First-principles data

DFT (PBEsol) run on Ti₂V₆C₄AsP₃ (Cm, #8) finished: energy of mixing from TiV3C2P2 and TiV3C2As2 in the P3m1 structure = 6.100 meV/atom